formula  space group  system  method  remark  result
Cu  Fm-3m  random substitution of copper by niobium, 2.9 for every 100 atomic sites of the perfect crystal  PBEsol  -  shortest distance from Nb to the nearest Nb 2.57 Å; shortest distance from Nb to the nearest Cu 2.54 Å; shortest distance from Cu to the nearest Cu 2.43 Å
antipolar orthorhombic (Pbca) ZrO2 with Nd on 6.25% of the cation sites and compensating vacancies on 1.56% of the O sites  -  clamped to the polar phase's (001) plane at +2% biaxial strain, in its own lowest orientation, one quasi-random Zr30Nd2O63 cell  PBEsol  not checked against measurements  shortest edge of the pseudocubic cell 4.970 Å; middle edge of the pseudocubic cell 5.175 Å; longest edge of the pseudocubic cell 5.385 Å
the reaction SiH3CH3* → CH3* + SiH3* on Si-terminated TaSi2(10-12) precovered with 7.9 CH3 per nm²  -  1.53 nm² cell  RPBE//rev-vdW-DF2  the surface itself rearranges; the layer rearranges into a higher form than its reference, and a lower one may exist; the layer has a lower arrangement that the search missed; the barrier may be too high, as the path starts above the reactants' lowest state; counts from the reactant's rearranged layer; the top may be too high, as its layer is in a higher form than the reactant's; further bonds break past the saddle  reverse activation barrier from the separately adsorbed products 1.72 eV
a-InGaZnO (In:Ga:Zn = 2:1:3)  -  O atom (neighbours Ga at 1.89 Å (which has 5 O), In at 2.15 Å (5 O), In at 2.16 Å (6 O); 2.78 Å from the defect) at interstitial H (charge -1; as H on metal; nearest metals Zn at 1.9 Å, In at 1.9 Å, Zn at 2.1 Å, Zn at 2.2 Å and In at 3.4 Å)  HSE06 on r2SCAN geometries  such values missed their lab check; a learned potential made the glass; usually not the lowest form at this charge; includes a lasting rearrangement of the glass  quadrupole coupling C_Q of ¹⁷O -3.78 MHz; field-gradient asymmetry η 0.42
aqueous cleavage of the Si-Ge bond of SiH-Ge at a corner of a ten-atom cage cut from silicon and capped with H, as on a (111) face, with Si elsewhere (a cluster model of SiGe) by HF  -  explicit solvation by 3 further H2O, 1 mol dm⁻³ etchant, by an associative mechanism  PBE0-D3(BJ)/SMD//B3LYP-D4  this method missed its lab check  Gibbs energy of the reactant complex relative to the separated reactants (25 °C) 25.8 kJ/mol; Gibbs energy of the first transition state relative to the separated reactants (Si-F forms and H transfer, 25 °C) 88.9 kJ/mol; Gibbs energy of the first intermediate relative to the separated reactants (adduct, 25 °C) 82.6 kJ/mol; Gibbs energy of the second intermediate relative to the separated reactants (with the bond broken and a new group on the center, 25 °C) 90.3 kJ/mol; Gibbs energy of the third transition state relative to the separated reactants (H transfer, 25 °C) 92.6 kJ/mol; Gibbs energy of the product complex relative to the separated reactants (25 °C) 13.7 kJ/mol
bare monoclinic-phase ZrO2 (-111) substrate  -  C atom (bonded to 3 H and N; C-N 1.46 Å; one of 7 alike) of intact adsorbed Ti(NMe2)4, surface concentration Γ = 0.75 nm⁻²  HSE06 ΔSCF on r2SCAN+rVV10 geometries  not checked against measurements  core-level C 1s binding-energy shift (relative to C bonded to 3 H and N in gaseous Ti(NMe2)4, a mean over 8 such atoms) -0.52 eV
reactant complex of the gas-phase ligand exchange Co(EtCp)2 + AlH3 → CoH(EtCp) + AlH2(EtCp)  -  spin-1/2 state  r2SCAN-D4//ωB97X-D3(BJ)  not checked against measurements  enthalpy at 298 K relative to the separated reactants -26.9 kJ/mol
a-InGaZnO (In:Ga:Zn = 1:2:1)  -  O atom (bonded to 2 In, 1 Ga and 1 Zn; to 2 In and 1 Ga without the defect; 3.26 Å from the defect) at interstitial H (charge -1; as a hydroxyl; nearest metals In at 2.5 Å, Zn at 2.6 Å, In at 2.7 Å, In at 2.7 Å and Zn at 2.8 Å)  HSE06 on r2SCAN geometries  such values missed their lab check; a learned potential made the glass; it may ionize in a larger cell; metals trap two of the electrons, and in HSE06 such forms are almost never as stable as charge +1; includes a lasting rearrangement of the glass  quadrupole coupling C_Q of ¹⁷O -2.01 MHz
a-InGaZnO (In:Ga:Zn = 2:3:1)  -  O atom (bonded to 3 Ga; 2.83 Å from the defect) at an O vacancy with one H 3.9 Å away (charge -1; as H on metal; the missing O was bonded to 1 In, 2 Ga and 1 Zn; the metals nearest to the vacant site are Zn at 1.5 Å, Ga at 1.8 Å, Ga at 2.1 Å, Zn at 2.6 Å and In at 3.6 Å)  HSE06 on r2SCAN geometries  such values missed their lab check; a learned potential made the glass; metals trap two of the electrons, and in HSE06 such forms are almost never as stable as charge +1  quadrupole coupling C_Q of ¹⁷O 5.31 MHz
β-Si3N4(10-10) with 4.5 × 10¹⁴ NH2/cm² and 4.5 × 10¹⁴ NH/cm²  -  etch step (*N)2SiF2 + HF(g) + H2O(g) → (*N)SiF3 + *NH + H2O(g) (HF breaking the Si-N back bond, with H2O as the proton's relay; once the site has reacted with 1 HF), in-plane cell area of 1.32 nm²  HSE06-D3(BJ)//r2SCAN+rVV10  not checked against measurements; other bonds change too  reaction energy (from the separated reactants to the separated products, at the best site found) -1.17 eV
clean germanium (001) surface with a 2×1 reconstruction  -  neutral Ga atom on Ge's site, surface supercell of 1.28 nm²  rev-vdW-DF2//r2SCAN+rVV10  r2SCAN+rVV10 missed its lab check  segregation energy from the ninth atomic layer to the second atomic layer (negative if favourable) 0.04 eV
alpha-Al2O3  R-3c  vacancy–Ga defect pair (VAl–GaAl), charge 0, spin 3/2, about C1 symmetry, nucleus: O with 4 Al at 1.86 to 2.07 Å, 5.56 Å from the atom with the most spin  HSE06  a state with opposed spins is lower; the ground state is unsure  net p spin on the atom (in its PAW sphere) 0.130 electrons
the reaction Si2H6* → 2 SiH3* on Ni/Si-terminated NiSi(111) precovered with 8.6 CO per nm²  -  1.16 nm² cell  rev-vdW-DF2  this method missed its lab check on clean surfaces' barriers; the surface itself rearranges; the layer rearranges into a higher form than its reference, and a lower one may exist; the saddle has no imaginary mode on a rigid slab; DFT didn't follow the whole path  reverse activation barrier from the separately adsorbed products 2.51 eV
low-density amorphous InGaZnO4 (5.53 g/cm³)  -  O atom (bonded to 1 Ga and 2 Zn; to 1 Ga and 3 Zn without the defect; 1.83 Å from the defect) at interstitial H (charge +1; as a hydroxyl; nearest metals Ga at 2.3 Å, Zn at 2.4 Å, Zn at 2.5 Å, Zn at 2.5 Å and Ga at 2.9 Å)  r2SCAN  not checked against measurements; a learned potential made the glass; without the cell's charged background, about 0.2 eV higher per unit of positive charge; with the core hole its sign may differ  initial-state O 1s binding-energy shift (relative to its element's mean in the defect-free film) -0.27 eV; initial-state O 1s binding-energy shift (relative to the same atom without the defect) -0.63 eV
AlNTi2  P63/mmc  one O atom captured by the N monovacancy, O coordinated by 6 Ti, vacancy formation energy included, O referenced to O2 gas and removed N to elemental N  r2SCAN+rVV10 on rescaled r2SCAN geometries  not checked against measurements  solution energy (without zero-point energy) -1.24 eV; solution energy (with zero-point energy from r2SCAN) -1.20 eV
reaction Al(C2H5)3* → Al(C2H5)2* + C2H5* on Al/Ni-terminated NiAl(110) precovered with 2.4 dmap per nm²  -  1.64 nm² cell, dmap: 1-dimethylamino-2-propoxide  RPBE//rev-vdW-DF2  the layer has a lower arrangement that the search missed; the saddle has no imaginary mode on a rigid slab; any barrier to entering the layer is left out  energy of the transition state relative to the gas-phase reactant 1.81 eV
low-cristobalite SiO2(101) with 4.9 single silanol groups per square nanometre  -  reaction O-WCl4* + H2 → O-WHCl3* + HCl (co-reactant's ligand exchange; following O-H* + WCl5 → O-WCl4* + HCl; the grafted W is bonded to one O and one OH of the surface), surface supercell of 1.63 nm²  rev-vdW-DF2//r2SCAN+rVV10  r2SCAN+rVV10 missed its lab check on barriers  activation barrier (from the adsorbed state) 1.08 eV; transition-state energy (relative to the separated reactants) 1.00 eV; reverse barrier (from the adsorbed products) 0.18 eV; overall barrier (largest rise from any state to a later one, desorption included) 1.13 eV
a-InGaZnO (In:Ga:Zn = 1:4:1)  -  Ga atom (bonded to 6 O; 3.44 Å from the defect) at interstitial H (charge -1; as H on metal; nearest metals Ga at 1.6 Å, Zn at 1.8 Å, Ga at 2.8 Å, Ga at 2.9 Å and Ga at 3.0 Å)  r2SCAN  not checked against measurements; a learned potential made the glass; usually not the lowest form at this charge; without the cell's charged background, about 0.2 eV higher per unit of positive charge; with the core hole its sign may differ  initial-state Ga 1s binding-energy shift (relative to its element's mean in the defect-free film) -0.11 eV; initial-state Ga 1s binding-energy shift (relative to the same atom without the defect) -0.07 eV
zinc-blende GaAs  F-43m  Bi on Ga's site, net spin 1 μB at charge +1 and 0 μB at charge 0  HSE06  such energies were too low in their lab check  vertical emission energy if radiative (electron capture at charge +1) 0.47 eV; vertical photoionization energy (electron release from charge 0) 0.68 eV; vertical emission energy if radiative (hole capture at charge 0) 0.67 eV; vertical photoionization energy (hole release from charge +1) 0.88 eV
4H-SiC(0001), with one H on each top Si atom  -  Cl atom (in ClF, which has no bond to the surface; bonded to F) of reacted ClF3 (split into ClF (with no bond to the surface) and 2 × F (on Si)), coverage 1.02 per nm²  r2SCAN ΔSCF on r2SCAN+rVV10 geometries  other products may be lower; less sure, as electrons probably drifted into a level that the hole pulls down; a charge-transfer final state, so the main line may lie higher  core-level Cl 2p3/2 binding energy (from the vacuum level of the adsorbate-free surface, calibrated to one measured line) 204.93 eV
AlSb  -  interstitial Mn (Mn_i)  r2SCAN+rVV10  -  distance from the Mn atom to its nearest neighbour, Sb (charge +2) 2.72 Å; distance from the Mn atom to its nearest neighbour, Al (charge +1) 2.62 Å
O4SiZr  I41/amd  interstitial Ag (Ag_i)  r2SCAN with HSE06 band edges  a lower state may be missing; the carriers may be the host's own  zero phonon line (electron capture at charge +2) 4.99 eV; relaxation energy (electron capture at charge +2) 1.11 eV; mean phonon energy (electron capture at charge +2) 74 meV; classical barrier to nonradiative capture (electron capture at charge +2) 3.39 eV; emission width at 300 K (electron capture at charge +2) 0.71 eV
polar o-phase ZrO2 (Pca2_1) doped with Sr on 3.12% of cation sites, with 1.56% of the O sites vacant for charge compensation and a further 1.56% vacant uncompensated  -  fully relaxed Zr31SrO62 supercell, one special quasi-random structure  r2SCAN+rVV10  -  volume per cation site 34.06 Å³; mean polar displacement of the anions from their fluorite sites 0.282 Å
ordered Ga0.125Al0.875N  Cm  Ir dopant on an Al site (IrAl), chemically ordered alloy, 4b site, 4 N neighbors, mean bond length 1.89 Å  G0W0@r2SCAN + r2SCAN relaxation energies  spin-orbit coupling matters here, and is left out; less sure for a partly filled d or f shell; the host's gap may be too narrow; not converged with the cell's size; not checked against measurements  transition level above valence band (+2/+1) 1.73 eV